Simulation summary

## TiPt3, (111) surface slab, ~9 Å thick
PBE results
work function: 5.20 eV

## HfSnO4 [Cmmm], (010) surface, 3.5 Å film
PBEsol results
work function: 5.70 eV

## (100) Co2NiCu surface [I4/mmm], 3.4 Å thick film
PBEsol results
work function: 4.80 eV

## barium monosilicide, (100) surface slab, roughly 7 Å in thickness, outermost Ba sites occupied by Sr
vdW-DF-cx results
work function: 2.49 eV

## (110) modified-fluorite ruthenium(IV) oxide surface, 3.4 Å thick film
r2SCAN results
work function: 5.36 eV
measured: RuO2 (P42/mnm): work function = 4.9 eV

## TiSSe [P3m1], atomically thin sheet, thickness of 2 layers
optB88-vdW results
remark: doubtful
work function: 5.60 eV

## (100) niobium diarsenide surface [C2/m], 8.1 Å thick film
AM05 results
work function: 4.37 eV

## TaWS4 [Cm], atomically thin sheet, thickness of 4 layers
PBE+D3(BJ) results
work function: 5.86 eV

## (10-10) Hf2CN surface [P-3m1], 5.4 Å thick film
LDA results
work function: 3.70 eV

## (10-10) Ta2TiC3 surface [P-3m1], 5.4 Å thick film
PBEsol results
work function: 4.49 eV

## PdAuSn8 [C222], (010) surface, 11.5 Å film
r2SCAN results
work function: 4.13 eV

## (11-20) ordered Hf0.5Zr0.5 surface [P-6m2], 11.1 Å thick film
PBE results
work function: 3.07 eV